Simulation summary

formula & space group & method & result \\
\hline
Pu₂Ir₃Zn & R3̄m & r2SCAN meta-GGA & Vzz at the Ir nucleus 26.9 ×10²¹ V/m²; (Vxx − Vyy)/Vzz at the Ir site 0.92; absolute value of eQV_zz/h at the iridium nucleus 532 MHz; maximum iridium nuclear quadrupole resonance (NQR) frequency 301 MHz \\
Sr₂PtSn₆ & P3̄m1 & r2SCAN meta-GGA & Vzz at the Pt nucleus -10.3 ×10²¹ V/m²; (Vxx − Vyy)/Vzz at the Pt site 0.00 \\
Ni₂IrB & Cmcm & r2SCAN meta-GGA & Vzz at the Ir nucleus 7.76 ×10²¹ V/m²; (Vxx − Vyy)/Vzz at the Ir site 0.16 \\
TmPtGe₂ & Immm & r2SCAN meta-GGA & Vzz at the Pt nucleus 5.44 ×10²¹ V/m²; (Vxx − Vyy)/Vzz at the Pt site 0.71 \\
CsCuHgF6 & Imma & r2SCAN meta-GGA & Vzz at the Hg nucleus 19.3 ×10²¹ V/m²; (Vxx − Vyy)/Vzz at the Hg site 0.77; absolute value of eQV_zz/h at the mercury nucleus 180 MHz; maximum mercury nuclear quadrupole resonance (NQR) frequency 98.6 MHz \\
Y2Pt3AgSn4 & P-4m2 & r2SCAN meta-GGA & Vzz at the Ag nucleus -0.53 ×10²¹ V/m² \\
Mg₃Au₂Ga₂ & Cmmm & r2SCAN meta-GGA & Vzz at the Au nucleus -7.68 ×10²¹ V/m²; (Vxx − Vyy)/Vzz at the Au site 0.15; absolute value of eQV_zz/h at the gold nucleus 102 MHz; maximum gold nuclear quadrupole resonance (NQR) frequency 51.0 MHz \\
Sc₂OsZn & P4/mmm & r2SCAN meta-GGA & Vzz at the Os nucleus 18.4 ×10²¹ V/m²; (Vxx − Vyy)/Vzz at the Os site 0.00 \\
ordered Mg₂.₅Zn₀.₅Au & Pbam & r2SCAN meta-GGA & Vzz at the Au nucleus -5.99 ×10²¹ V/m²; (Vxx − Vyy)/Vzz at the Au site 0.50; absolute value of eQV_zz/h at the gold nucleus 79.2 MHz; maximum gold nuclear quadrupole resonance (NQR) frequency 41.3 MHz \\
Mg₅IrAg₄ & P4/mmm & r2SCAN meta-GGA & Vzz at the Ir nucleus 8.76 ×10²¹ V/m²; (Vxx − Vyy)/Vzz at the Ir site 0.00; absolute value of eQV_zz/h at the iridium nucleus 173 MHz; maximum iridium nuclear quadrupole resonance (NQR) frequency 86.4 MHz \\
BaCaAg₂Au₂ & P3̄m1 & r2SCAN meta-GGA & Vzz at the Au nucleus 18.0 ×10²¹ V/m²; (Vxx − Vyy)/Vzz at the Au site 0.00 \\
BaCaAu₂Al₂ & P3̄m1 & r2SCAN meta-GGA & Vzz at the Au nucleus 22.3 ×10²¹ V/m²; (Vxx − Vyy)/Vzz at the Au site 0.00; absolute value of eQV_zz/h at the gold nucleus 295 MHz; maximum gold nuclear quadrupole resonance (NQR) frequency 147 MHz \\
Mn₂PtTe₆ & P3̄1m & r²SCAN+rVV10 & Vzz at the Pt nucleus 2.05 ×10²¹ V/m²; (Vxx − Vyy)/Vzz at the Pt site 0.00 \\
ordered Hg₀.₅Zn₀.₅Te & R3m & r²SCAN+rVV10 & Vzz at the Hg nucleus -2.00 ×10²¹ V/m²; (Vxx − Vyy)/Vzz at the Hg site 0.00; absolute value of eQV_zz/h at the mercury nucleus 18.7 MHz; maximum mercury nuclear quadrupole resonance (NQR) frequency 9.37 MHz \\
La₂IrCu & P2₁/m & r2SCAN meta-GGA & Vzz at the Ir nucleus 14.1 ×10²¹ V/m²; (Vxx − Vyy)/Vzz at the Ir site 0.12; absolute value of eQV_zz/h at the iridium nucleus 277 MHz; maximum iridium nuclear quadrupole resonance (NQR) frequency 139 MHz \\
BiAuO₃ & Pnma & r²SCAN+rVV10 & Vzz at the Bi nucleus -9.37 ×10²¹ V/m²; (Vxx − Vyy)/Vzz at the Bi site 0.97; Vzz at the Au nucleus -18.1 ×10²¹ V/m²; (Vxx − Vyy)/Vzz at the Au site 0.61 \\
LaAuAsO & P4/nmm & r2SCAN meta-GGA & Vzz at the Au nucleus 2.25 ×10²¹ V/m²; (Vxx − Vyy)/Vzz at the Au site 0.00 \\
TaPtAl & I4mm & r2SCAN meta-GGA & Vzz at the Pt nucleus -5.58 ×10²¹ V/m²; (Vxx − Vyy)/Vzz at the Pt site 0.00 \\
La₂Cu₃AuGe₄ & P4̄m2 & r2SCAN meta-GGA & Vzz at the Au nucleus -6.04 ×10²¹ V/m²; (Vxx − Vyy)/Vzz at the Au site 0.00 \\
ordered Hf₀.₅Zr₀.₅Au₂ & P4/mmm & r2SCAN meta-GGA & Vzz at the Hf nucleus -3.28 ×10²¹ V/m²; absolute value of eQV_zz/h at the hafnium nucleus 267 MHz; maximum hafnium nuclear quadrupole resonance (NQR) frequency 57.2 MHz; Vzz at the Zr nucleus -0.27 ×10²¹ V/m² \\
Zr₂Co₃Pt & R3̄m & r2SCAN meta-GGA & Vzz at the Pt nucleus -21.5 ×10²¹ V/m²; (Vxx − Vyy)/Vzz at the Pt site 0.00 \\
LaRhPt2 & R-3m & r2SCAN meta-GGA & Vzz at the Pt nucleus -21.6 ×10²¹ V/m²; (Vxx − Vyy)/Vzz at the Pt site 0.53 \\
SrIrGa & P4/nmm & r2SCAN meta-GGA & Vzz at the Ir nucleus 25.6 ×10²¹ V/m²; (Vxx − Vyy)/Vzz at the Ir site 0.00 \\
Nb₅Mo₄Ir & P4/mmm & r2SCAN meta-GGA & Vzz at the Ir nucleus -24.3 ×10²¹ V/m²; (Vxx − Vyy)/Vzz at the Ir site 0.00; absolute value of eQV_zz/h at the iridium nucleus 480 MHz; maximum iridium nuclear quadrupole resonance (NQR) frequency 240 MHz \\
TiMnCo₂Pt₂Al₂ & P4̄m2 & r2SCAN meta-GGA & Vzz at the Pt nucleus 5.21 ×10²¹ V/m²; (Vxx − Vyy)/Vzz at the Pt site 0.15 \\
SrMg₄Pt & Pmma & r2SCAN meta-GGA & Vzz at the Pt nucleus -8.18 ×10²¹ V/m²; (Vxx − Vyy)/Vzz at the Pt site 0.35 \\
Ag₅Au₂Bi & Immm & r2SCAN meta-GGA & Vzz at the Au nucleus 3.07 ×10²¹ V/m²; (Vxx − Vyy)/Vzz at the Au site 0.90; absolute value of eQV_zz/h at the gold nucleus 40.6 MHz; maximum gold nuclear quadrupole resonance (NQR) frequency 22.9 MHz \\
CuAuIn₂Se₄ & I4̄2m & r²SCAN+rVV10 & Vzz at the Au nucleus 1.29 ×10²¹ V/m²; (Vxx − Vyy)/Vzz at the Au site 0.00 \\
CaScZrIr₂ & I4̄m2 & r2SCAN meta-GGA & Vzz at the Ir nucleus -25.1 ×10²¹ V/m²; (Vxx − Vyy)/Vzz at the Ir site 0.06; absolute value of eQV_zz/h at the iridium nucleus 496 MHz; maximum iridium nuclear quadrupole resonance (NQR) frequency 248 MHz \\
BaScMgPt₂ & I4̄m2 & r2SCAN meta-GGA & Vzz at the Pt nucleus -24.2 ×10²¹ V/m²; (Vxx − Vyy)/Vzz at the Pt site 0.65 \\
Y₂Pt₆ZnB & R3̄m & r2SCAN meta-GGA & Vzz at the Pt nucleus -26.6 ×10²¹ V/m²; (Vxx − Vyy)/Vzz at the Pt site 0.04 \\
CsAuBr6 & P-1 & r²SCAN+rVV10 & Vzz at the Au nucleus -4.74 ×10²¹ V/m²; (Vxx − Vyy)/Vzz at the Au site 0.17 \\